r2SCAN meta-GGA gives the (110) surface of chalcopyrite MgSiAs2 (space group I-42d) (8.4 Å film) (remark: doubtful: it includes the strain energy of another functional's geometry) a γ_surf of 0.75 J/m^2.